Calculated properties

- Ag4Au (I4/m): EAM (force field) lowest optical phonon at the zone centre (negative if imaginary) 91.79 cm⁻¹
- LaIr2Ga2 (I4/mmm): vdW-DF lowest optical phonon at the zone centre (negative if imaginary) 84.11 cm⁻¹
- SrPdH6 (R-3m): r2SCAN lowest optical phonon at the zone centre (negative if imaginary) 88.82 cm⁻¹, mean electronic relative permittivity 4.812, long-wavelength refractive index (mean over directions) 2.194, birefringence (extraordinary less ordinary index) 0.048
- ordered AlSb0.6As0.4 (Cm), ε_biax = +1.5% in the (001) plane: HSE06 lowest optical phonon at the zone centre (negative if imaginary) 66.02 cm⁻¹
- ordered Mg0.25Cd0.75O (P-43m): HISS lowest optical phonon at the zone centre (negative if imaginary) 91.96 cm⁻¹
- 1T-NbSe2 (P-3m1), at 8 GPa: rVV10 lowest optical phonon at the zone centre (negative if imaginary) 154.1 cm⁻¹
- 8H-ZnS (P63mc), -0.8% biaxial strain in the (11-20) plane: PBEsol lowest optical phonon at the zone centre (negative if imaginary) 32.73 cm⁻¹, mean electronic relative permittivity 6.078, long-wavelength refractive index (mean over directions) 2.465 [experiment: unstrained ZnS (phase not stated): electronic permittivity 5.2 (optical dielectric constant), refractive index 2.4 (at 532 nm)]
- SnAu2BaS2Se2 (C2): PBEsol lowest optical phonon at the zone centre (negative if imaginary) 34.06 cm⁻¹
- MgLiVO4 (Cmcm), at 2.5 GPa: PBEsol lowest optical phonon at the zone centre (negative if imaginary) 108.6 cm⁻¹
- ScGaN2 (R-3m): PBEsol lowest optical phonon at the zone centre (negative if imaginary) 137.0 cm⁻¹, mean lattice thermal conductivity at 300 K 10.77 W/(m K), lattice thermal conductivity across the c axis at 300 K 11.49 W/(m K), lattice thermal conductivity along the c axis at 300 K 9.319 W/(m K), mean lattice thermal conductivity at 300 K with a single isotope of each element 10.83 W/(m K)
- Mg3BaO4 (Cmmm): MACE-MPA-0 (machine-learned potential) lowest optical phonon at the zone centre (negative if imaginary) -159.8 cm⁻¹
- Bi4Se2S (R-3m), at 4.5 GPa: LDA lowest optical phonon at the zone centre (negative if imaginary) 40.10 cm⁻¹